When a Cl atom (in Cl3Ti; bonded to Ti; one of 3 alike) of the adsorbed product of the step S-H* + TiCl4 → S-TiCl3* + HCl on sphalerite-type ZnS(110) with one H₂S for each top-layer Zn, one third of them dissociated into SH and H (adsorbate coverage of 0.82 per nm²) is calculated with r2SCAN+rVV10 (remark: the surface is metastable, as it has a lower form; the product may have lower forms), the bond length d(Cl-Ti) is 2.20 Å and the height h above the top non-H atom of the adsorbate-free slab is 1.7 Å.
We ran r2SCAN+rVV10 on a Cl atom (bonded to Ti of the surface) of the adsorbed product of the step TiCl4 → TiCl3* + Cl* on clean TiN(100) surface (adsorbate coverage of 0.86 per nm²) (remark: not fully relaxed in its magnetic state; the product may have lower forms) and found that its Cl–Ti bond length to the surface is 2.33 Å and its height h above the top non-H atom of the adsorbate-free slab is 2.4 Å.